Calculated properties

rhombohedral B2CaO6Y (R-3, No. 148), C incorporated on the B sublattice, substitution level 1/8 | PET-OMat-S (machine-learned potential) | ΔE_sub 0.69 eV
triclinic FeNi3Pd (P-1, No. 2), (001)-oriented surface, 10.7-Å-thick slab | HSE12s | calculated bandgap 0.00 eV
orthorhombic CaN3Ti2 (Immm, No. 71), (010)-oriented surface, 10.3-Å-thick slab | DFT-PBEsol | electronic density of states near the Fermi level (within about 0.2 eV) 0.348 states/eV per atom
triclinic Cd5Se3Te4Zn2 (P1, No. 1), neutral F at an interstitial site, 28 atoms per supercell | DFT-PBEsol | largest displacement magnitude among host-lattice atoms 0.539 angstrom
tetragonal Cu2MgY2 (P4/mbm, No. 127) | DFT-r2SCAN | electronic density of states near the Fermi level (within about 0.4 eV) 0.831 states/eV per atom
tetragonal FeIr2Rh (I4/mmm, No. 139) | HSE03 | electronic density of states near the Fermi level (within about 0.2 eV) 0.577 states/eV per atom | spin polarization P close to the Fermi level -8.23 % | maximum local spin moment 3.556 μB
Sr2AgZn (P4/mmm) | SevenNet-l3i5 (machine-learned potential) | B0 23 GPa
tetragonal InKTe2 (I4/mcm, No. 140), neutral antisite Te on the In sublattice, 32 atoms per supercell | DFT-r2SCAN | mean outward relaxation of the nearest neighbours around the defect 0.218 angstrom | largest displacement magnitude among host-lattice atoms 0.259 angstrom
Pd3Ag (Cmmm), neutral N interstitial, 32-atom cell | DFT-r2SCAN | largest displacement magnitude among host-lattice atoms 0.183 angstrom
orthorhombic ordered BaCu2As0.5Sb1.5 (C222, No. 21), Cd incorporated on the Sb sublattice (4-fold site), substitution level 1/9 | DFT-PBEsol | electronic density of states near the Fermi level (within about 0.4 eV) 0.337 states/eV per atom
DyCd (Pm-3m), (110) surface, 5.3 Å film | PBEsol+SOC | surface energy 0.95 J/m2
trigonal GeLa3S2 (P-3m1, No. 164) | DFT-HSE06 | electronic density of states near the Fermi level (within about 0.4 eV) 0.318 states/eV per atom